Simulation summary

crystal & system & functional & remark & ΔΦ$_B$ for electrons (P away from electrode − P toward electrode) [eV] \\
\hline
Ni(001)/w-AlN(0001)/Ni(001) capacitor in short circuit & monodomain ferroelectric 8 cation layers thick, fcc Ni constrained to its in-plane lattice, abrupt interfaces & PBEsol with a finer k-mesh on r2SCAN+rVV10 geometries & the same calculation in r2SCAN+rVV10 missed its lab check; the electrode is strained by up to 5.8%; includes any change in the interface's bonding & -0.11 \\
slab of Pca2_1 Hf$_{0.5}$Zr$_{0.5}$O$_2$(111) in contact on both sides with the (111) surface of short-circuited rhodium electrodes & 6 cation planes thick, ordered alloy, fcc Rh strained to fit the film, abrupt single-domain model, polarization counted from cubic fluorite, with 1/2 O removed and 1/2 N added for each outermost cation at its top interface, at the bottom electrode & PBEsol on r2SCAN+rVV10 geometries & the same calculation in r2SCAN+rVV10 missed its lab check; includes any change in the interface's bonding & -0.16 \\